Crystal & Space group & System & Functional & Remark & Result \\
\hline
WMo3S8 & Imm2 & Fe substituting for Mo (site 2 of 2), 1 in 6 & GGA-PBE & - & net spin moment of the cell 2 μB; largest spin moment on one atom 1.929 μB \\
In4Sb3P & P-43m & neutral In vacancy, 32-atom cell & r²SCAN & doubtful & net spin moment of the cell 0.109 μB; largest spin moment on one atom 0.005 μB \\
Al2GaN3 & Cmc21, No. 36 & Hg_Ga, 1 in 4 & DFT-LDA & doubtful & net spin moment of the cell 0.382 μB; largest spin moment on one atom 0.057 μB \\
NaSi2N3 & Cm & neutral Na vacancy, 36-atom cell & GGA-PBEsol & doubtful: it relaxed to a cell whose proportions differ from the given one's by over 8% & net spin moment of the cell 0.303 μB; largest spin moment on one atom 0.031 μB \\
HfZnNa2O4 & C2/m, No. 12 & La_Hf, 25% La & r2SCAN+rVV10 & doubtful & net spin moment of the cell 1 μB \\
GeSi5N8 & Pm, No. 6 & Al_Si (site 4 of 5), 20% Al & SCAN & doubtful & net spin moment of the cell 1 μB \\
AlGaInP3 & P3m1, No. 156 & Si_P (next to 1 Ga and 3 In), 1 in 12 & GGA-PBEsol & doubtful: the moment doesn't fit the electron count, so bands are partly filled on this k-mesh & net spin moment of the cell 0.507 μB; largest spin moment on one atom 0.075 μB \\
MoWSTe3 & P3m1, No. 156 & Br_S, under +2.4% of biaxial strain in the (0001) plane (on the ordered crystal's own axes), 1 in 4 & PW91 & doubtful & net spin moment of the cell 0.004 μB; largest spin moment on one atom 0.002 μB \\